Computed values

| crystal | symmetry | case | theory | remark | result | lab value |
|---|---|---|---|---|---|---|
| dicopper tin trisulfide | Cc | -0.5% uniaxial strain along [001] | DFT (r2SCAN) | without LO-TO splitting | highest zone-center phonon 355 cm-1 | - |
| Al3InO6 | R-3 | - | DFT (r2SCAN) | - | formation energy -2.81 eV/atom | - |
| Al5P3As2 | R3m | - | DFT (LDA) | - | formation energy -0.57 eV/atom | - |
| 3C-silicon carbide | - | -0.5% biaxial strain in the (111) plane | DFT (r2SCAN) | - | lowest optical phonon at the zone centre (negative if imaginary) 801.8 cm⁻¹ | - |
| Ta2AsP | Imm2 | - | SevenNet-0 (machine-learned potential) | without LO-TO splitting | highest zone-center phonon 332 cm-1 | - |
| Mg2Zn2TeS3 | Cm | - | SevenNet-0 (machine-learned potential) | - | lowest optical phonon at the zone centre (negative if imaginary) 55.37 cm⁻¹ | - |
| Sc2GaAl3 | Pmm2 | - | MACE-MPA-0 (machine-learned potential) | without LO-TO splitting | highest zone-center phonon 381 cm-1 | - |
| BaNaSeF | P4/nmm | - | r2SCAN+D3(BJ)-ATM | - | hole mass (harmonic mean over directions) 1.027 m_e | - |
| zincite (zinc oxide) | - | - | WC | - | theoretical smallest direct gap 0.698 eV | band gap = 3.35 eV (300 K) |
| ZrLi2K2Te4 | C222 | - | rev-vdW-DF2 | - | electron effective mass 0.97 m_e | - |
| Al2GaP2As | P3m1 | -1% uniaxial strain along [11-20] | PBEsol+D3(BJ) | - | volume 20.7 Å³/atom | - |
| zinc-blende SiGe | - | +2.4% biaxial strain in the (110) plane | TPSSh | - | theoretical smallest direct gap 1.995 eV; energy relative to the unstrained cell 6.295 meV/atom; mean in-plane stress, positive in tension 4.530 GPa | - |
| K3Sc3TeSe5 | Cm | - | PET-OMat-S (machine-learned potential) | - | shear modulus (Hill average) 23.36 GPa; Young's modulus (Hill average) 58.04 GPa; highest zone-centre vibration of the computed cell 262.2 cm⁻¹; energy of mixing from KScSe2 and KScTe2 in the R-3m structure 8.886 meV/atom; Poisson's ratio (Hill average) 0.242; longitudinal speed of sound in a polycrystal 4.214 km/s | - |
| alpha-quartz germania | - | -1.5% biaxial strain in the (0001) plane | hybrid DFT (HSE06) | - | theoretical band gap 5.52 eV | unstrained GeO2 (hexagonal, quartz type, P3121): band gap = 6.6 eV |
| SnHgSe | P3m1 | - | DFT (LDA) | - | formation energy -0.19 eV/atom | - |
| W2SrBaO8 | I-4 | - | PET-OMAD-S (machine-learned potential) | - | volume 15.5 Å³/atom | - |